First-principles data

the indium tantalum sulfide In2Ta3S6 in P-62m was studied in r²SCAN, where its magnetic moment per atom equals 0.0 μ_B/atom.

Zr4Be2Si2C7 in P-3m1 was studied in r²SCAN, where its magnetic moment per atom equals 0.0 μ_B/atom.

Within r²SCAN, intermetallic MoBe2 in Fd-3m is found to have a magnetic moment per atom of 0.0 μ_B/atom.

LiMgOF in P4/mmm was studied in HSEsol, where its magnetic moment per atom equals 0.0 μ_B/atom.

Within r²SCAN, the strontium cobalt tantalum oxide Sr2CoTaO6 in Fm-3m is found to have a magnetic moment per atom of 0.0 μ_B/atom.

Within HSEsol, Ag8CdIn7Te8S7At in P1 is found to have a magnetic moment per atom of 0.0 μ_B/atom.

Within r²SCAN, KGa2Mo6N9 in P-6 is found to have a magnetic moment per atom of 0.0 μ_B/atom.

the scandium zirconium carbide ScZr3C2 in P2/m was studied in r²SCAN, where its magnetic moment per atom equals 0.0 μ_B/atom.

Within r²SCAN, the silver gallium oxide Ag3Ga2O6 in C2/m (remark: the magnetic order is undecided) is found to have a magnetic moment per atom of 0.1 μ_B/atom.

Within r²SCAN+D4, Ta2Sb3Se2S2 in P-1 is found to have a magnetic moment per atom of 0.0 μ_B/atom.

ScGe (scandium monogermanide) in Cmcm was studied in r²SCAN, where its magnetic moment per atom equals 0.0 μ_B/atom.

Within HSE06, the strontium hafnium titanium oxide Sr4HfTi2O10 in Cmcm is found to have a magnetic moment per atom of 0.0 μ_B/atom.

Within r²SCAN, the hafnium gallium aluminum germanide HfGaAlGe in I-4m2 is found to have a magnetic moment per atom of 0.0 μ_B/atom.

inverse perovskite Ba3PbO was studied in r²SCAN+rVV10, where its magnetic moment per atom equals 0.0 μ_B/atom.

Within r²SCAN, the barium gold tin selenide BaAu2SnSe4 in I222 is found to have a magnetic moment per atom of 0.0 μ_B/atom.

skippenite (Bi2TeSe2) in R-3m was studied in r²SCAN+rVV10, where its magnetic moment per atom equals 0.0 μ_B/atom.

the hafnium sulfide Hf2S3 in C2/m was studied in r²SCAN, where its magnetic moment per atom equals 0.0 μ_B/atom.

intermetallic Ca5Al2 in Ibam was studied in r²SCAN, where its magnetic moment per atom equals 0.0 μ_B/atom.

Within r²SCAN, the cobalt germanide Co4Ge in R-3m is found to have a magnetic moment per atom of 1.4 μ_B/atom.

Within r²SCAN, intermetallic ScAg3Hg2 in P-62m is found to have a magnetic moment per atom of 0.0 μ_B/atom.

the hafnium bismuth nitride Hf3Bi2N2 in R-3m was studied in r²SCAN, where its magnetic moment per atom equals 0.0 μ_B/atom.

Within r²SCAN, Th3AsN3 in C2/m is found to have a magnetic moment per atom of 0.0 μ_B/atom.

Ba4GeTe2 in I-42d was studied in r²SCAN+rVV10, where its magnetic moment per atom equals 0.0 μ_B/atom.

Within LDA, the indium tungsten oxide In2WO6 in P4_2/mnm is found to have a magnetic moment per atom of 0.0 μ_B/atom.

SiH in P-3m1 was studied in r²SCAN+rVV10, where its magnetic moment per atom equals 0.0 μ_B/atom.

Within r²SCAN, the palladium boride Pd3B in C2/m is found to have a magnetic moment per atom of 0.0 μ_B/atom.

Within r²SCAN, intermetallic Ta3Cd in P4/nmm is found to have a magnetic moment per atom of 0.0 μ_B/atom.

Within r²SCAN+U, K2Cu4O(SO4)4 in P-421c is found to have a magnetic moment per atom of 0.0 μ_B/atom.

Within r²SCAN, the manganese boride Mn3B4 in Immm is found to have a magnetic moment per atom of 1.0 μ_B/atom.

Within r²SCAN+rVV10, ordered CsGa0.5Al0.5Te2 in C2/c is found to have a magnetic moment per atom of 0.0 μ_B/atom.

Within r²SCAN, Sc4TaC4 in R-3m is found to have a magnetic moment per atom of 0.0 μ_B/atom.

Within r²SCAN, IrAsS in Pca2_1 is found to have a magnetic moment per atom of 0.0 μ_B/atom.